Q: What does DD-PBE0 on HSE06 geometries give for interstitial nickel (Ni$_{\mathrm{i}}$) in sapphire (aluminum(III) oxide) (charge -1, spin 1/2, about C1 symmetry, nucleus: Ni with 3 O at 1.97 to 2.22 Å and 4 Al at 2.18 to 2.28 Å, part of the defect and with the most spin) (remark: transition-metal guests' couplings missed their lab check; this charge is never the stable one)?
A: The axial ⁶¹Ni hyperfine coupling b (A∥ = a + 2b) is -17.9 MHz.

Task: estimate the PBEsol on HSE06 geometries result for a nickel atom occupying a silicon lattice site (Ni$_{\mathrm{Si}}$) in 3C-carborundum in F-43m, #216 (3C polytype, charge +1, spin 1/2, about C3v symmetry, nucleus: Ni with 4 C at 1.92 to 1.93 Å, part of the defect and with the most spin) (remark: transition-metal guests' couplings missed their lab check; the orbital term is left out, and may be large).
Answer: axial ⁶¹Ni hyperfine coupling b (A∥ = a + 2b) -40.8 MHz

Task: estimate the PBEsol on HSE06 geometries result for a nickel atom occupying a titanium lattice site (Ni$_{\mathrm{Ti}}$) in tetragonal strontium titanium trioxide in I4/mcm, #140 (charge -2, spin 1, about C4h symmetry, nucleus: Ni with 6 O at 2.04 Å, part of the defect and with the most spin) (remark: transition-metal guests' couplings missed their lab check; some of the distortion may be the host's own; the orbital term is left out, and may be large).
Answer: axial ⁶¹Ni hyperfine coupling b (A∥ = a + 2b) -0.07 MHz